First-principles data

According to r²SCAN, SrPb₂CdO₆ in R3 (carriers: electrons, per-atom: 0.05) has a r2SCAN superconducting transition temperature at a doping of 0.05 electrons per atom of 1.1 K, a superconducting Tc from an anisotropic r2SCAN calculation with 0.05 extra electrons/atom of 1.2 K, a λ (r2SCAN, electron doping of 0.05 e/atom) of 0.42 and a r2SCAN logarithmically averaged phonon energy ħω_log with 0.05 added electrons per atom of 21.5 meV. At the r²SCAN level, GaTeI in P3m1 (carriers: electrons, per-atom: 0.05) shows a r2SCAN superconducting transition temperature at a doping of 0.05 electrons per atom of 4.0 K, a superconducting Tc from an anisotropic r2SCAN calculation with 0.05 extra electrons/atom of 4.1 K, a λ (r2SCAN, electron doping of 0.05 e/atom) of 0.76 and a r2SCAN logarithmically averaged phonon energy ħω_log with 0.05 added electrons per atom of 8.5 meV. According to r²SCAN, BS in P63/mmc (carriers: electrons, per-atom: 0.05) has a r2SCAN superconducting transition temperature at a doping of 0.05 electrons per atom of 28.5 K, a superconducting Tc from an anisotropic r2SCAN calculation with 0.05 extra electrons/atom of 29.1 K, a λ (r2SCAN, electron doping of 0.05 e/atom) of 0.97 and a r2SCAN logarithmically averaged phonon energy ħω_log with 0.05 added electrons per atom of 33.0 meV. According to r²SCAN, Na₂TaNbO₄ in Pmma (carriers: electrons, per-atom: 0.05) has a r2SCAN superconducting transition temperature at a doping of 0.05 electrons per atom of 22.4 K, a superconducting Tc from an anisotropic r2SCAN calculation with 0.05 extra electrons/atom of 23.2 K, a λ (r2SCAN, electron doping of 0.05 e/atom) of 2.02 and a r2SCAN logarithmically averaged phonon energy ħω_log with 0.05 added electrons per atom of 9.7 meV. At the r²SCAN level, NaMg₆InS₈ in Fm3̄m (carriers: electrons, per-atom: 0.05) shows a r2SCAN superconducting transition temperature at a doping of 0.05 electrons per atom of 0.3 K, a superconducting Tc from an anisotropic r2SCAN calculation with 0.05 extra electrons/atom of 1.8 K, a λ (r2SCAN, electron doping of 0.05 e/atom) of 0.34 and a r2SCAN logarithmically averaged phonon energy ħω_log with 0.05 added electrons per atom of 19.1 meV. According to r²SCAN, Sn2GeS6 in P-31m (carriers: electrons, per-atom: 0.05) has a r2SCAN superconducting transition temperature at a doping of 0.05 electrons per atom of 6.5 K, a superconducting Tc from an anisotropic r2SCAN calculation with 0.05 extra electrons/atom of 6.5 K, a λ (r2SCAN, electron doping of 0.05 e/atom) of 0.67 and a r2SCAN logarithmically averaged phonon energy ħω_log with 0.05 added electrons per atom of 18.5 meV. At the r²SCAN level, Ga₃SeS₂ in C2/m (carriers: electrons, per-atom: 0.05) shows a r2SCAN superconducting transition temperature at a doping of 0.05 electrons per atom of 8.0 K, a superconducting Tc from an anisotropic r2SCAN calculation with 0.05 extra electrons/atom of 8.4 K, a λ (r2SCAN, electron doping of 0.05 e/atom) of 1.02 and a r2SCAN logarithmically averaged phonon energy ħω_log with 0.05 added electrons per atom of 9.4 meV. According to r²SCAN, Ca₃MgTa₂N₆ in C2/m (carriers: electrons, per-atom: 0.05) has a r2SCAN superconducting transition temperature at a doping of 0.05 electrons per atom of 3.2 K, a superconducting Tc from an anisotropic r2SCAN calculation with 0.05 extra electrons/atom of 3.2 K, a λ (r2SCAN, electron doping of 0.05 e/atom) of 0.57 and a r2SCAN logarithmically averaged phonon energy ħω_log with 0.05 added electrons per atom of 18.9 meV. At the r²SCAN level, BiScS3 in P21/m (carriers: electrons, per-atom: 0.05) shows a r2SCAN superconducting transition temperature at a doping of 0.05 electrons per atom of 11.9 K, a superconducting Tc from an anisotropic r2SCAN calculation with 0.05 extra electrons/atom of 14.1 K, a λ (r2SCAN, electron doping of 0.05 e/atom) of 1.19 and a r2SCAN logarithmically averaged phonon energy ħω_log with 0.05 added electrons per atom of 11.1 meV. At the r²SCAN level, orthorhombic strontium hafnate in Pnma (carriers: electrons, per-atom: 0.05) shows a r2SCAN superconducting transition temperature at a doping of 0.05 electrons per atom of 0.3 K, a superconducting Tc from an anisotropic r2SCAN calculation with 0.05 extra electrons/atom of 0.4 K, a λ (r2SCAN, electron doping of 0.05 e/atom) of 0.35 and a r2SCAN logarithmically averaged phonon energy ħω_log with 0.05 added electrons per atom of 20.1 meV. According to r²SCAN, SbSiTe₃ in P3̄1c (carriers: electrons, per-atom: 0.05) has a r2SCAN superconducting transition temperature at a doping of 0.05 electrons per atom of 5.7 K, a superconducting Tc from an anisotropic r2SCAN calculation with 0.05 extra electrons/atom of 5.8 K, a λ (r2SCAN, electron doping of 0.05 e/atom) of 0.99 and a r2SCAN logarithmically averaged phonon energy ħω_log with 0.05 added electrons per atom of 7.0 meV. According to r²SCAN, DyBiO₃ in R3c (carriers: electrons, per-atom: 0.05) has a r2SCAN superconducting transition temperature at a doping of 0.05 electrons per atom of 12.1 K, a superconducting Tc from an anisotropic r2SCAN calculation with 0.05 extra electrons/atom of 11.8 K, a λ (r2SCAN, electron doping of 0.05 e/atom) of 1.59 and a r2SCAN logarithmically averaged phonon energy ħω_log with 0.05 added electrons per atom of 7.8 meV. According to r²SCAN, NaMg₅CdInO₈ in Immm (carriers: electrons, per-atom: 0.05) has a r2SCAN superconducting transition temperature at a doping of 0.05 electrons per atom of 15.4 K, a superconducting Tc from an anisotropic r2SCAN calculation with 0.05 extra electrons/atom of 15.8 K, a λ (r2SCAN, electron doping of 0.05 e/atom) of 0.98 and a r2SCAN logarithmically averaged phonon energy ħω_log with 0.05 added electrons per atom of 19.9 meV. According to r²SCAN, LiMg2InS4 in P2/m (carriers: electrons, per-atom: 0.05) has a r2SCAN superconducting transition temperature at a doping of 0.05 electrons per atom of 0.1 K, a superconducting Tc from an anisotropic r2SCAN calculation with 0.05 extra electrons/atom of 0.1 K, a λ (r2SCAN, electron doping of 0.05 e/atom) of 0.30 and a r2SCAN logarithmically averaged phonon energy ħω_log with 0.05 added electrons per atom of 24.0 meV. At the r²SCAN level, CaTa₂S₄ in Pnnm (carriers: electrons, per-atom: 0.05) shows a r2SCAN superconducting transition temperature at a doping of 0.05 electrons per atom of 0.2 K, a superconducting Tc from an anisotropic r2SCAN calculation with 0.05 extra electrons/atom of 0.2 K, a λ (r2SCAN, electron doping of 0.05 e/atom) of 0.34 and a r2SCAN logarithmically averaged phonon energy ħω_log with 0.05 added electrons per atom of 17.5 meV. At the r²SCAN level, BaCaTaN₃ in Cc (carriers: electrons, per-atom: 0.05) shows a r2SCAN superconducting transition temperature at a doping of 0.05 electrons per atom of 10.3 K, a superconducting Tc from an anisotropic r2SCAN calculation with 0.05 extra electrons/atom of 10.9 K and a r2SCAN logarithmically averaged phonon energy ħω_log with 0.05 added electrons per atom of 17.3 meV. At the r²SCAN level, WMoSe2S2 in P-6m2 (carriers: electrons, per-atom: 0.05) shows a r2SCAN superconducting transition temperature at a doping of 0.05 electrons per atom of 7.4 K, a superconducting Tc from an anisotropic r2SCAN calculation with 0.05 extra electrons/atom of 7.2 K, a λ (r2SCAN, electron doping of 0.05 e/atom) of 0.76 and a r2SCAN logarithmically averaged phonon energy ħω_log with 0.05 added electrons per atom of 15.7 meV.